DFT results

Q: What does r2SCAN0 give for CsF6P [R-3]?
A: The net magnetic moment μ is 0.00 Bohr magnetons per atom.